First-principles data

With r2SCAN meta-GGA, we obtain for the (100) face of IrMnSi in Pnma an E_surf of 1.9 J m⁻².